Computed values

At the WC level, a thin (100)-oriented layer of TiSi (about 7 Å thick, with vanadium in place of the outermost titanium) shows a density of states within about 0.2 eV of the Fermi level of 0.886 states/eV per atom, a spin polarisation near the Fermi level of 14.32 % and a largest spin moment on one atom of 0.209 μB.
According to optB88-vdW, the point defect As_C (site 1 of 4) in ordered Sn0.25Si0.75C (space group #156) (biaxially strained by -1.5% in the ordered crystal's own (0001) plane, 1 out of 16) (remark: doubtful: it includes the strain energy of another functional's geometry) has a substitution energy of 4.0 eV.
At the r2SCAN meta-GGA level, the (11-20) surface of Ba2N (space group R-3m) (9.9 Å film) shows a density of states within about 0.2 eV of the Fermi level of 0.418 states/eV per atom.
At the DFT (PBE) level, a (010) slab of CuInSSe (space group #9) (film thickness 12.2 Å) shows a mean distance to the nearest neighbour of 2.373 Å, a distance between the film's outermost nuclei of 10.45 Å and a shortest distance between two atoms of 2.217 Å.
At the DFT (PBE) level, a (10-10) slab of CrMoN2 (space group #194) (film thickness 7.2 Å) (remark: doubtful) shows a surface energy of 2.1 J/m2.
According to HSE06@PBE, a free-standing 2D crystal of Sb2Se3 (space group #62) (2 ML) has an electron affinity of 4.0 eV. As measured, Sb2Se3 (Pnma) has an electron affinity of 4.15 eV.
At the DFT (PBEsol) level, the (001) surface of IrSn4 (space group Ccce) (6.3 Å film) shows a mean distance to the nearest neighbour of 2.610 Å, a distance between the film's outermost nuclei of 5.120 Å and a shortest distance between two atoms of 2.581 Å.
According to DFT (PBE), a sheet of Ge2SeS has an ionization energy of 4.7 eV.
According to DFT (PBE), ordered Zr0.2Ti0.8N (space group #166) (remark: doubtful: it includes the strain energy of another functional's geometry) has an energy of formation of -1.7 eV/atom.
According to PBE+D3(BJ), As2Sb2Se2STe3 (space group P-1) has a lattice constant a of 4.013 Å, a lattice constant b of 6.979 Å, a lattice constant c of 9.736 Å, a density of 6.056 g/cm³, a mean distance to the nearest neighbour of 2.741 Å and a mean distance from S to its 3 nearest neighbours of 2.827 Å.
At the PBE+D3(BJ) level, the neutral point defect V_Zr in HfZrSe2Te2 (space group #6) (24 atoms/cell) shows a mean outward shift of the defect site's first shell of neighbours of -0.044 Å and a largest shift of a host atom of 0.158 Å.
At the PBE+D3(BJ) level, a free-standing 2D crystal of SnSSe (space group #156) (3 ML) shows a cleavage energy of 0.4 J/m2.
At the r2SCAN meta-GGA level, ordered Na0.5Li0.5Ga4 (space group #12) shows a lattice constant a of 11.88 Å, a lattice constant b of 4.164 Å and a lattice constant c of 8.220 Å.
According to DFT (PBEsol), a neutral S interstitial in ZrTiS4 (space group P21/m) (24-atom cell) has a theoretical widest gap near the Fermi level of 0.416 eV and a theoretical gap between filled and empty levels of 0.416 eV.
According to DFT (PBEsol), a thin (0001)-oriented layer of ordered In0.25Al0.75 (about 8 Å thick, with cadmium in place of the outermost indium) (remark: doubtful) has a work function of 4.0 eV.
According to r2SCAN meta-GGA, the point defect O_N (site 5 of 6) in Sc3InGa2N6 (space group #156) (1/24 substitution) has a substitution energy of -2.5 eV.
At the DFT (PBEsol) level, the neutral point defect V_As (next to 2 Al and 2 Ga) in GaAl2As3 (space group #44) (30 atoms/cell) shows a theoretical widest gap near the Fermi level of 0.536 eV and a theoretical gap between filled and empty levels of 0.000 eV.
At the DFT-LDA level, Ga substituting for Ge in GeSi2C2Sn (space group P3m1) (25% Ga) shows a density of states within about 0.4 eV of the Fermi level of 0.129 states/eV per atom.
According to DFT (PBE), a thin (110)-oriented layer of PdHg (about 11 Å thick, with indium in place of the outermost mercury) (remark: doubtful) has a density of states within about 0.2 eV of the Fermi level of 0.363 states/eV per atom.
At the DFT (PBE) level, YSe (space group I4/mmm) (under -2% of biaxial strain in the (001) plane) shows a density of states within about 0.4 eV of the Fermi level of 0.478 states/eV per atom.
According to DFT (PBEsol), a (100) slab of RuIr (space group #12) (film thickness 8.8 Å) has a work function of 5.5 eV.
At the SCAN level, a (110) slab of YPaO4 (space group #141) (film thickness 7.5 Å) (remark: doubtful: it includes the strain energy of another functional's geometry) shows a surface energy of 1.4 J/m2.
According to DFT-LDA, the (010) surface of TaNbO5 (space group P21/m) (5.8 Å film) (remark: doubtful: it includes the strain energy of another functional's geometry) has a surface energy of 0.9 J/m2.
According to DFT (PBE), ordered Hf0.5Zr0.5N (space group #12) has a volume of 12 Å³/atom.